DFT results

Compound & Space group & System & Method & Result \\
\hline
YMgCu4 & F-43m & - & r²SCAN & total magnetic moment per atom 0.00 μB per atom \\
Bi$_{3}$CuW$_{3}$TeO$_{16}$ & No. 1 & - & r²SCAN & total magnetic moment per atom 0.00 μB per atom \\
U5Ge3 & I4/mcm & - & r²SCAN & total magnetic moment per atom 2.24 μB per atom \\
Rh$_{3}$In$_{5}$AlTe & No. 42 & (010) slab & GGA-PBEsol & E$_{surf}$ 1.08 J m-2 \\
MgZnBe2Te4 & P21 & - & HSE06 with spin-orbit coupling where it matters, at 300 K & HSE06 density-of-states hole mass m$_{dh}$ 0.50 m_0 \\
Sn$_{2}$Ge$_{3}$Si$_{14}$ & No. 20 & - & r2SCAN+rVV10 & atomic volume 21.9 Å³ per atom \\
Li5BiMgSn5O16 & C2221 & - & r²SCAN & total magnetic moment per atom 0.00 μB per atom \\
ordered Ba$_{0.5}$Ca$_{0.5}$Pd$_{2}$Si$_{2}$ & No. 5 & - & r²SCAN & atomic volume 20.9 Å³ per atom \\
Bi2SiO5 & Cmc21 & (010) surface & r²SCAN & E$_{surf}$ 0.69 J m-2 \\
ordered Cs$_{0.5}$Na$_{0.5}$BaHgTeSeF & No. 12 & - & G₀W₀@r2SCAN (with r2SCAN's spin-orbit coupling added) & calculated lowest direct energy gap at the G0W0 level including spin–orbit interaction 2.66 eV; calculated energy difference between the lowest direct and fundamental quasiparticle gaps (G₀W₀ including spin–orbit coupling) 0.09 eV \\
MoOsSi & Pnma & - & r²SCAN & formation energy -0.28 eV/atom \\
NiV$_{2}$F$_{12}$ & No. 4 & - & r2SCAN+U+rVV10 & density 3.63 g/cm³; E$_{compound}$ − E$_{competing}$ phases -19 meV per atom \\
Re$_{4}$TcC$_{3}$ & No. 156 & - & r²SCAN & total magnetic moment per atom 0.00 μB per atom \\
Pt3Ge & Cmcm & - & r²SCAN & K$_{0}$ 210 GPa \\
LiB6C & Cmce & - & r²SCAN & total magnetic moment per atom 0.00 μB per atom \\
GaAs$_{3}$O$_{9}$ & No. 9 & - & r²SCAN & atomic volume 13.3 Å³ per atom \\
CaGeF6 & R-3 & - & r²SCAN & calculated energy gap 7.42 eV \\
Al3SbTe3 & Pmm2 & - & r2SCAN+D4 & elastic shear modulus 21 GPa; Young's modulus (Y) 52 GPa \\
Fe6Ga & R-3m & - & r²SCAN & maximum on-site magnetic moment 2.77 Bohr magnetons; magnetisation μ$_{0M}$ 2.13 T; magnitude of the spin polarisation of the Fermi-level density of states 22 %; energy change from FM to the most stable non-FM ordering 68 meV per magnetic atom \\
Na$_{2}$Zn$_{7}$Sn$_{2}$As$_{8}$ & No. 59 & - & HSE06 & calculated energy gap 0.45 eV \\
TlCuZn$_{14}$S$_{16}$ & No. 8 & - & r2SCANh & calculated energy gap 1.46 eV \\
Li$_{2}$SrGeTe$_{4}$ & No. 121 & - & r2SCAN+rVV10 & formation energy -0.97 eV/atom \\
Sm2MgSiO6 & P21/c & - & a fit to the RPA's screening (on r2SCAN's bands) & inverse screening radius 1.47 Å⁻¹ \\
BaLa$_{2}$Se$_{4}$ & No. 122 & - & HSE06 & calculated energy gap 2.57 eV \\